First-principles data

- SnF4(001), ligand transfer F* + Hacac → acac* + HF, which hands acac to a top Sn atom (originally bonded to 6 F), 1.65 nm² cell: r2SCAN+rVV10 length of the newly formed O-Sn bond in the product 2.02 Å
- SnO2(110) (rutile, fluorinated, F coverage 9.3 nm⁻²), ligand transfer F* + Hacac → acac* + HF, which hands acac to a top Sn atom (originally bonded to 5 O and 1 F), simulation cell with a 1.29 nm² cross-section parallel to the surface: r2SCAN+rVV10 (remark: its electronic state is in doubt; sensitive to the slab's thickness; the product has a lower form) length of the newly formed O-Sn bond in the product 2.01 Å